Simulation summary

perovskite YTiO3 by Boltzmann equation in r2SCAN+U -> κ_C/(κ_P + κ_C) at T = 300 K (r2SCAN+U phonon BTE) 9.00 %, mean fractional phonon linewidth ⟨Γ/ω⟩ at T = 300 K from r²SCAN+U 2.0 %
N4 Sc3 Zr2(103) surface (C2/m) by r2SCAN -> surface energy σ 1.53 J m⁻²